When a Zr2Al3(110) slab (space group P4/m) (14.0 Å film) is calculated with DFT-r2SCAN, the calculated band gap is 0.00 eV.